DFT results

We ran DFT (r2SCAN) on an O atom (bonded to 1 In, 1 Ga and 1 Zn; 3.13 Å from the defect) at an O vacancy holding two H (charge +2; as one H on metal and a hydroxyl; the missing O was bonded to 2 In, 1 Ga and 1 Zn; nearest metals Ga at 1.7 Å, Zn at 2.0 Å, In at 2.6 Å, In at 2.9 Å and Ga at 3.1 Å) in InGaZnO4 in a low-density amorphous state at 5.53 g/cm³ (remark: not checked against measurements; a learned potential made the glass; without the cell's charged background, about 0.2 eV higher per unit of positive charge; with the core hole its sign may differ) and found that its initial-state ΔBE(O 1s) vs. the O mean in the defect-free film is 0.41 eV and its initial-state O 1s core-level shift (CLS) from the same atom's binding energy in the pristine structure is 0.16 eV.